Calculated properties

| compound | symmetry | theory | result | measured |
|---|---|---|---|---|
| SiCH2Br2 | Ama2 | r²SCAN+rVV10 | density 2.95 g/cm³; energy above competing phases 15 meV/atom; cohesive energy 3.88 eV/atom | - |
| CaB2F8 | I4/m | r²SCAN+rVV10 | density 2.34 g/cm³; energy above competing phases 27 meV/atom; cohesive energy 5.45 eV/atom | - |
| PtCaP | Pmc2_1 | r²SCAN+rVV10 | density 7.55 g/cm³; energy above competing phases -95 meV/atom; cohesive energy 5.23 eV/atom; states at Fermi level 0.06 per eV per atom | - |
| Pt2MgLi | Fm-3m | PBEsol | density 12.56 g/cm³; states at Fermi level 0.28 per eV per atom | - |
| ZnBe3Ti2 | R-3m | r2SCAN | density 4.35 g/cm³; energy above competing phases 15 meV/atom; cohesive energy 3.95 eV/atom; states at Fermi level 0.36 per eV per atom | - |
| ZnCaCs2F6 | Fm-3m | r2SCAN | density 4.87 g/cm³; energy above competing phases 12 meV/atom; cohesive energy 4.28 eV/atom | - |
| TiCeO4 | P2_1/c | r2SCAN | density 5.79 g/cm³; energy above competing phases 38 meV/atom; cohesive energy 6.82 eV/atom | - |
| CdTlAsTe3 | P3m1 | r2SCAN | density 6.54 g/cm³; cohesive energy 2.36 eV/atom | - |
| Be3NiCo | P4/mmm | r2SCAN | density 5.70 g/cm³; energy above competing phases 28 meV/atom; cohesive energy 4.46 eV/atom; states at Fermi level 0.27 per eV per atom | - |
| TaKRb2OS3 | Cm | LDA | density 4.01 g/cm³ | - |
| ZnCuKTe2 | Cm | r²SCAN+rVV10 | density 5.28 g/cm³; cohesive energy 2.97 eV/atom | ZnCuKTe2 (tetragonal, I4/mmm): density = 5.172 g/cm³ (X-ray density) |
| AuCs2 | Cmcm | r2SCAN | density 4.24 g/cm³; energy above competing phases 34 meV/atom; cohesive energy 1.81 eV/atom; states at Fermi level 0.62 per eV per atom | - |